| Compound | Space group | Case | Method | Remark | Result |
|---|---|---|---|---|---|
| t-Hf₀.₅Zr₀.₅O₂:La (P42/nmc) with 12.5% La on the cation sublattice and 3.12% charge-compensating V_O on the O sublattice | - | clamped to the polar phase's (001) plane at +2% biaxial strain, in its own lowest orientation, one quasi-random Hf14Zr14La4O62 cell | DFT (PBEsol) | not checked against measurements; the tetragonal cell is distorted, and is tetragonal only on average | short lattice constant of the pseudocubic cell 5.084 Å; intermediate pseudo-cubic cell parameter 5.208 Å; longest edge of the pseudocubic cell 5.384 Å |
| transition state of the gas-phase protolysis Ru(EtCp)(dmpd) + N2H4 → Ru(NH2NH)(dmpd) + EtCpH | - | singlet path; EtCpH: 1-ethylcyclopentadiene, dmpd: 2,4-dimethylpentadienyl | ωB97X-D3(BJ) | - | magnitude of the imaginary vibrational frequency 1509 cm⁻¹; net charge of the first reactant fragment from Hirshfeld population analysis -0.16 e |
| a-In–Ga–Zn–O with cation ratio In:Ga:Zn = 2:1:1 | - | In atom (with a share of the trapped electrons; neighbours O at 2.14, 2.19, 2.22, 2.29 and 2.53 Å; nearest metal Zn at 2.85 Å; 1.84 Å from the defect) at an O vacancy (charge 0; the missing O was bonded to 3 In and 1 Zn; nearest metals In at 1.8 Å, In at 2.0 Å, Zn at 2.1 Å, In at 2.6 Å and Ga at 3.3 Å) | HSE06 on r2SCAN geometries | such values missed their lab check, which had only other elements; a learned potential made the glass | C_Q(¹¹⁵In) -168 MHz; asymmetry parameter η of the electric field gradient tensor 0.46 |
| Li2AgSn | F-43m | - | RPBE + Boltzmann transport | the same calculation in r2SCAN missed its lab check | carrier mean free path of the electrons at 295 K, as the ρλ product over the electron-phonon resistivity 11.7 nm; current-weighted average mean free path of electrons at 295 K 12.3 nm |
| gaseous ZrCl(OMe)2 | - | name: chlorodimethoxozirconium | binary-encounter-Bethe (BEB) theory on Hartree-Fock orbitals with an ωB97M-V threshold | not checked against measurements; Hartree-Fock's electronic state may differ from DFT's | electron-impact TICS at 50 eV 14.7 Å²; electron-impact TICS at 70 eV 15.8 Å²; electron-impact TICS at 100 eV 15.6 Å²; electron-impact TICS at 200 eV 12.7 Å²; electron-impact TICS at 500 eV 7.55 Å²; electron-impact TICS at 1000 eV 4.61 Å² |
| the gas-phase reaction Ru(C6H6)(dmbd) → Ru(C6H6) + dmbd | - | dmbd: 2,3-dimethylbutadiene | ωB97M-V//PBE0-D3(BJ) | not checked against measurements; unsure, as CCSD(T) disagrees | bond strength as the dissociation enthalpy at T = 298 K 336.4 kJ/mol; ΔG_rxn at 298 K and 1 bar 278 kJ/mol; ΔG_rxn at 500 K and 1 bar 238 kJ/mol; ΔG_rxn at 700 K and 1 bar 198 kJ/mol |
| Cl⁻ formation from gaseous TaCl₃Br by electron-induced ion-pair dissociation, leaving TaCl₂Br⁺ | - | - | ωB97M-V//ωB97X-D3(BJ) | not checked against measurements | thermochemical onset at 0 K 8.32 eV |
| bare α-quartz SiO2(0001), closed by siloxane bridges | - | band of the Hf-Cl stretch of Cl bonded to Hf (one mode per cell) at the reacting site after the step HfCl4 → HfCl3* + Cl*, 1.4 nm² cell | r2SCAN+rVV10 | not checked against measurements; the product may have lower forms | integrated IR absorption intensity per cell, polarised along the surface normal 20 km/mol |
| Gd,Ti-codoped polar orthorhombic (Pca2_1) HfO₂ with Gd on 6.25% and Ti on 3.12% of the cation sites and compensating vacancies on 1.56% of the O sites | - | stress-free, one quasi-random Hf29Gd2TiO63 cell, single domain, axis 1 the long one and 3 along the polarization as counted from fluorite | hybrid DFT (HSE06) | not checked against measurements | piezoelectric stress constant e33 -1.60 C m⁻²; piezoelectric stress constant e31 -2.71 C m⁻²; piezoelectric stress constant e32 -1.76 C m⁻²; piezoelectric stress constant e15 -0.38 C m⁻²; piezoelectric stress constant e24 0.51 C m⁻² |
| bare RuAl(110) surface | - | surface Ru atom (bonded to 6 Al and 4 Ru, and to S of the adsorbate; 0.1 Å above the adsorbate-free surface's top heavy atom) beside reacted MeSH (split into CH3S (on Ru) and H (on Ru)), coverage 1.00 per nm² | PBEsol ΔSCF on r2SCAN+rVV10 geometries | its lab check passed, but had no case like this; its calibration, in a metal, may not carry over; other products may be lower | Ru 3d5/2 BE (vs. E_F, one-point calibration to experiment) 278.98 eV |
| wurtzite GaN | - | Al substituting for Ga complexed with the Ga vacancy, charge -1, spin 1, about C1 symmetry, nucleus: Ga with 4 N at 1.92 to 1.95 Å, 1.93 Å from the atom with the most spin | hybrid DFT (HSE06) | the isotropic part lacks core polarization | isotropic hf interaction constant a of ⁶⁹Ga -48.0 MHz; ⁶⁹Ga anisotropic hyperfine parameter b (A∥ = a + 2b) 1.47 MHz |
| CH₃CHCH(ads) → CH₂CHCH(ads) + H(ads) on CoSi₂(110) with mixed Co/Si termination | - | - | r2SCAN+rVV10//rev-vdW-DF2 | the same calculation in rev-vdW-DF2 missed its lab check | reaction barrier measured from the adsorbed reactant 0.87 eV |
| bare Rh(111) | - | surface Rh atom (bonded to 9 Rh, and to N of the adsorbate; 0.2 Å above the adsorbate-free surface's top heavy atom) beside intact adsorbed NMe3, coverage 1.01 per nm² | r2SCAN on r2SCAN+rVV10 geometries | - | Rh Bader charge (ground state) 0.10 e; QTAIM charge of Rh in the presence of the core hole, including the hole's charge -0.02 e |
| clean Mo(110) vs. amorphous TiO₂ with 4.1 OH/nm² | - | initial uptake of MoO2Cl2 with no inhibitor, precursor at 10 Pa | transition-state theory on rev-vdW-DF2//r2SCAN+rVV10 (no better than guessing on published processes) | this method missed its lab check on sticking probabilities; first steps on ideal surfaces, not a film's selectivity; one patch of a glass that a learned potential made; this approach missed its lab check on selectivity; uptake on Mo(110) may be too high; uptake on TiO2 may be too high | log10 of the uptake selectivity for Mo(110) over TiO₂ (ratio of rates) at 250 °C 0.0; log10 of the uptake selectivity for Mo(110) over TiO₂ (ratio of rates) at 400 °C 0.4; log10 of the uptake selectivity for Mo(110) over TiO₂ (ratio of rates) at 550 °C 1.1 |
| monoclinic β-Ga₂O₃ (C2/m) with 1.67% of the Ga atoms replaced by In (6.3×10²⁰ cm⁻³) | - | periodic array of neutral dopants, site beside 6 O, at the undoped r2SCAN lattice, no spin-orbit coupling | DFT (r2SCAN) | not checked against measurements | root-mean-square matrix element for electron scattering by dopants, multiplied by the cell volume, at wavevector transfer 0.56 Å⁻¹ and 0.92 eV from the band edge 23 eV Å³ |
| gaseous GaH(OH2)⁺ | - | doublet, cation of: aquahydridogallium | ωB97X-D3(BJ) | - | stockholder (Hirshfeld) charge on Ga 0.68 e; Hirshfeld (stockholder) charge of the terminal H directly attached to the central Ga -0.02 e; Hirshfeld charge on the aqua ligand 0.34 e; Hirshfeld spin population on the Ga atom 0.74; Hirshfeld spin population on the terminal H atom bonded to the central Ga 0.22; Hirshfeld spin population on the aqua ligand 0.05 |
| Si | #227 | ordered substitutional alloy with Sb occupying 1/16 of the Si sites, neutral Si15Sb cell of symmetry F-43m, in tension along [111], other stresses relaxed | DFT (r2SCAN) | - | shortest interatomic distance d(Si–Si) at the highest stress for pairs that were neighbours before straining 2.35 Å; d_max(Si–Si) at peak stress over the neighbour pairs of the undeformed lattice 2.81 Å; shortest Si–Sb bond length at peak stress among bonds present in the unstrained crystal 2.59 Å; length of the longest original Si–Sb bond at the stress maximum 2.92 Å |
| thermal ALD of CuAl2 on Al-terminated θ-CuAl2(001) from [Cu(Me-amd)]2, then AlH3(N(CH3)3) | - | doses: 10 Pa for 2 s then 100 Pa for 10 s, with 5 s purges, Me-amd: N,N'-dimethylacetamidinate | a mean-field microkinetic model on optB88-vdW//rev-vdW-DF2 (worse than guessing on published processes) | this model missed its lab check; growth from the precursor alone may be false; the precursor already loosens a ligand as it lands; the model has no sink for the precursor's carbon, so any that stays limits growth; saturation is unsure, as dense layers rebuild the surface; the cycles deposit an excess of the co-reactant's metal, off the film's composition, with solid C favoured; the co-reactant alone keeps depositing its own metal | net Al atom uptake per ALD cycle at 200 °C 140000 atoms/nm²; net Cu atom uptake per ALD cycle at 200 °C 0.70 atoms/nm² |
| freestanding ZrO₂ membrane with (001) faces and 6 cation layers, derived from the polar oIII polymorph (Pca2_1) | - | polar axis c, with 1 × (O replaced by NH) on each face per 27 Å² cell, faces named by its polarization as cut | PBEsol on r2SCAN+rVV10 geometries | not checked against measurements; the film left that phase as it relaxed, and what it became depends on the search; sensitive to the arrangement of H | vacuum level (VL) offset of the +P face with respect to the −P face 0.00 eV |
| HfO₂ (polar orthorhombic Pca2₁) doped with La on 6.25% of the cation sublattice and charge-balanced by vacancies on 1.56% of O sites | - | (111) film at -2% biaxial strain, one quasi-random Hf30La2O63 cell | r2SCAN+rVV10 | - | mean net Bader charge of La 2.13 e; mean net Bader charge of Hf 2.72 e; mean net Bader charge of O -1.36 e |
| a free-standing (111) film of 5 cation layers cut from polar orthorhombic (Pca21) HfO2 | - | polar axis c, with 1 HCl taken up on each face per 45 Å² cell | r2SCAN+rVV10 | not checked against measurements | energy of the parent bulk crystal relative to the bulk monoclinic (P21/c) phase 44.8 meV per cation |
| Sc adatom on substrate-free graphene with a nanopore of four missing atoms (one C and its three nearest neighbours) | - | - | HSE06+rVV10 on r2SCAN+rVV10 geometries | not checked against measurements; a trap on the path costs more to leave; leaving the opening costs more | trans-sheet penetration energy barrier measured from the as-landed position 0.20 eV |
| gaseous Co(OH)2 | - | name: dihydroxocobalt | CCSD(T)//ωB97X-D3(BJ) | not checked against measurements | vertical ionisation energy (VIE) 9.82 eV; adiabatic ionization energy 9.39 eV |
| the gas-phase reaction GaCl2(StBu) → GaCl2(SH) + Me2C=CH2 | - | - | ωB97M(2)//PBE0-D3(BJ) | not checked against measurements | enthalpy of reaction at 298 K 80.1 kJ/mol |
| gas-phase dissociative ionization e⁻ + GaMe2Br → GaMeBr + CH3⁺ + 2 e⁻ | - | - | r2SCAN-D4//ωB97X-D3(BJ) | not checked against measurements | thermochemical onset at 0 K 13.06 eV |
| the Σ5 (310)[001] symmetric tilt grain boundary in bcc Fe | - | - | DFT (PBEsol) | the same calculation in r2SCAN missed its lab check | specific grain boundary energy 1.874 J/m2 |
| Mo Σ7 (321)[1̄11] symmetric tilt GB (bcc) containing Al | - | substituting for Mo 3.3 Å from the boundary plane, one solute atom per 0.93 nm² | DFT (r2SCAN) | this method missed its lab check | segregation energy relative to a substitutional site in bulk Mo (negative = favorable segregation) 0.02 eV |
| Nb/o-HfO₂/Nb stack in short circuit ((001)-oriented Pca2_1 film, (110)-oriented metal) | - | 8 cation planes thick, bcc Nb strained to fit the film, abrupt single-domain model, polarization counted from cubic fluorite, planes counted from the interface that the polarization points away from | r2SCAN+rVV10 | not checked against measurements | out-of-plane polar offset Δz(cation–anion) at cation plane 2 0.29 Å; out-of-plane polar offset Δz(cation–anion) at cation plane 3 0.30 Å; out-of-plane polar offset Δz(cation–anion) at cation plane 4 0.30 Å; out-of-plane polar offset Δz(cation–anion) at cation plane 5 0.31 Å; out-of-plane polar offset Δz(cation–anion) at cation plane 6 0.31 Å; out-of-plane polar offset Δz(cation–anion) at cation plane 7 0.33 Å |
| C-type Y₂O₃ | - | Sb substituting for Y, on the 8a site with 6 O neighbours at a mean 2.28 Å | hybrid DFT (HSE06) | - | most positive stable charge 2 e; lower end of the stable charge-state range -2 e |
| single O₂ molecule in an interstitial position in amorphous 1:3 In-Zn oxide | - | at a site beside a void where it rests at charge 0 as a triplet O2 molecule, with O bonded to no metal, and O bonded to Zn at 2.47 Å, Fermi level at the conduction band minimum, against O2 gas | DD-PBE0 | a learned potential made the glass; not checked against measurements, and a related check on crystals missed; without dispersion; one site in one model; includes a lasting rearrangement of the glass | formation energy in charge state -2 -0.07 eV |
| wurtzite AlN with Sc on 25% of the cation sites | - | (0001) film at -2% biaxial strain, one quasi-random Al36Sc12N48 cell, single domain | DFT (r2SCAN) | not checked against measurements | clamped-film piezoelectric coefficient d33,f along the film normal 5.25 pm/V |
| the reaction CNH* → CN* + H* on Sc/Si-terminated ScSi(010) (axes c < a < b) | - | - | r2SCAN+rVV10//rev-vdW-DF2 | not checked against measurements; the program warned about an electronic state | reaction energy E_rxn, non-interacting separate adsorbates -0.64 eV |